First-principles data

## Hg2Zn5S4Se3 (Cm), neutral Hg-on-S antisite (site 1 of 4), 42-atom cell, from the pure elements
MACE-MPA-0+D3(BJ) (machine-learned potential) results
formation energy: 3.44 eV

## Hf2ZrS4Te2 (C2/m), sheet, 2 layers
rev-vdW-DF2 results
remark: doubtful: the gap is so narrow that the bands may be crossed or inverted
computed smallest direct gap: 0.209 eV